Within r2SCAN+rVV10, the etch step (*Ge)2(*GeH)SiH + HF(g) → (*Ge)(*GeH)SiHF + *GeH (HF breaking the Si-Ge back bond) on Si0.5Ge0.5(100)-(2×1), with one H on each dimer atom (at the Si that starts bonded to H at 1.49, Ge at 2.38, Ge at 2.39 and Ge at 2.45 Å, whose 2.39 Å bond breaks, 1.22 nm² cell) (remark: one random arrangement of the alloy) is found to have a d(Si–F) of the new bond in the product of 1.61 Å and a d(Ge–H) of the new bond in the product of 1.54 Å.

GaAu2Mg in P63/mmc, No. 194 was studied in RPBE + Boltzmann transport (remark: the same calculation in r2SCAN missed its lab check), where its phonon-limited electrical resistivity along a at 295 K equals 8.59 micro-ohm cm, its phonon-limited electrical resistivity along c at 295 K equals 29.4 micro-ohm cm and its ρph,avg at 295 K (average over directions) equals 11.2 micro-ohm cm.

Within PBEsol on HSE06 geometries, Sn on Ga's site with added H (charge +2; 0.5 Å into the amorphous InGaZnO4 from the interface; nearest its centre are O at 0.9 Å, H at 1.2 Å and Sn at 1.3 Å) in a stack of non-crystalline Al2O3 layer over a non-crystalline InGaZnO4 underlayer (remark: atoms' shifts narrowly missed their lab check; one small model of the interface; includes a wider rearrangement of the stack; atoms move off their sites) is found to have a defect-induced initial-state O 1s binding-energy shift for one atom 2.8 Å from the defect center (higher-valued of 2 site types at that distance) of 0.02 eV, a defect-induced O 1s BE shift in the initial-state approximation (one atom, 2.9 Å from the defect center) of 0.06 eV, a defect-induced O 1s BE shift in the initial-state approximation (one atom, 3.0 Å from the defect center) of 0.41 eV, a defect-induced initial-state Al 2p binding-energy shift for one atom 3.4 Å from the defect center (lower-valued of 2 site types at that distance) of -0.19 eV, a defect-induced initial-state Al 2p binding-energy shift for one atom 3.4 Å from the defect center (higher-valued of 2 site types at that distance) of 0.20 eV and a defect-induced O 1s BE shift in the initial-state approximation (one atom, 3.4 Å from the defect center) of 0.08 eV.

Within one-shot HSE06 on r2SCAN+rVV10 orbitals and geometries, a free-standing (001) slab of polar orthorhombic (Pca21) HfO2 with 6 cation layers (P ∥ c, 4 H2O(ads) per face and 1 H⁺ transferred (+ face → − face) per 26 Å² cell) (remark: not checked against measurements) is found to have a γ_surf (mean of both faces, relative to the crystal and free H2O at 0 K) of -0.72 J/m^2, a relative energy (references: bulk monoclinic P21/c and free H2O, 0 K) of -124.5 meV per cation and a bulk energy of the parent phase with respect to monoclinic P21/c bulk of 71.9 meV per cation.

Within ωB97M-V//PBE0-D3(BJ), the gas-phase reaction AlCl3(NMe3) → AlCl3 + NMe3 (remark: this method missed its lab check) is found to have a BDE at 298 K of 183.9 kJ/mol, a reaction Gibbs energy, ΔrG, at T = 298 K and p = 1 bar of 132 kJ/mol, a reaction Gibbs energy, ΔrG, at T = 500 K and p = 1 bar of 96 kJ/mol and a reaction Gibbs energy, ΔrG, at T = 700 K and p = 1 bar of 61 kJ/mol.

An O atom (bonded to 1 In, 1 Ga and 1 Zn; to 1 In, 1 Ga and 2 Zn without the defect; 3.31 Å from the defect) at interstitial H (charge +1; as a hydroxyl; nearest metals In at 2.4 Å, In at 2.6 Å, Ga at 2.9 Å, Ga at 3.0 Å and Zn at 3.2 Å) in amorphous InGaZnO4 of low density (5.24 g/cm³) was studied in r2SCAN (remark: such values missed their lab check; a learned potential made the glass), where its ¹⁷O quadrupolar coupling constant C_Q equals 3.79 MHz and its quadrupolar asymmetry equals 0.26.

The oxygen-vacancy pair (O_{N}–V_{Si}) in β-silicon nitride (defect charge -3, at the N position coordinated by 3 silicon atoms at 1.73 Å) was studied in r2SCAN, where its q_Bader(Si) averaged over 2 atoms 2.2 Å from the defect center equals 3.12 e, its Bader effective charge of an individual N atom at a distance of 2.3 Å from the defect center equals -2.21 e, its q_Bader(N) averaged over 2 atoms 2.4 Å from the defect center equals -2.21 e, its Bader effective charge of an individual N atom at a distance of 2.8 Å from the defect center equals -2.31 e, its q_Bader(Si) averaged over 2 atoms 3.0 Å from the defect center equals 3.08 e and its q_Bader(N) averaged over 2 atoms 3.0 Å from the defect center equals -2.31 e.

Within rev-vdW-DF2, the SiH4* + I* -> SiH3* + HI* step on the Si-terminated tetragonal MoSi2(112) slab is found to have a Si-H bond length in the transition state (breaking bond) of 1.88 Å, a forming H-I bond distance at the TS of 1.94 Å, a TS imaginary mode frequency with a frozen slab (absolute value) of 582 1/cm, a q_ads(TS), net Bader charge of -0.16 e and a zero-point energy contribution to the forward activation barrier of -0.11 eV.

The etch step HBr(g) → Br (on 1 Al) + H (on 1 O) (HBr splitting its H-Br bond, starting over Al and O) on amorphous Al2O3 slab carrying 7.2 F atoms per nm² of surface (cell area 1.11 nm²) was studied in r2SCAN+rVV10 (remark: not checked against measurements; one patch of a glass that a learned potential made; the surface is metastable, as it has a lower form), where its ΔE_ads prior to reaction (< 0 when bound) equals -0.64 eV.

Within r2SCAN + T-matrix and Boltzmann transport, nitrogen substituting for oxygen in corundum-type gallium oxide (N_defect = 1e20 cm^-3, charge state -1, free-carrier scattering omitted) (remark: this method missed its lab check on dopants that give free carriers; the defect's scattering is probably a little low) is found to have an avg. phonon-defect scattering rate (ΔIFC only, f = 1.5 THz) of 0.11 ns⁻¹, an avg. phonon-defect scattering rate (ΔIFC only, f = 2 THz) of 0.45 ns⁻¹, an avg. phonon-defect scattering rate (ΔIFC only, f = 3 THz) of 5.5 ns⁻¹, an avg. phonon-defect scattering rate (ΔIFC only, f = 4 THz) of 29 ns⁻¹, an avg. phonon-defect scattering rate (ΔIFC only, f = 6 THz) of 21 ns⁻¹ and an avg. phonon-defect scattering rate (ΔIFC only, f = 8 THz) of 42 ns⁻¹.

Within vdW-DF-cx, the fcc Cu(111) / one sheet of graphene / fcc Cu(111) junction (listed from the bottom up, strained by up to 1.3%, close-packed rows parallel, the two leads aligned, taking the sheet's zigzag rows) (remark: the same calculation in r2SCAN missed its lab check; an idealized interface) is found to have a work of adhesion (between the graphene and the upper Cu) of 0.48 J/m².

the aqueous equilibrium [VO(OH)3] + C3H4O4 ⇌ [VO(C3H2O4)(OH)(H2O)2] (ligand, in any protonation state: malonate) was studied in LC-ωPBE-D3(BJ)/SMD//B3LYP-D4 with no outer waters (remark: not checked against measurements, and ωB97M-V/SMD's mean absolute error on binding constants is 8.1 log units), where its log10 equilibrium constant (25 °C) equals -5.2.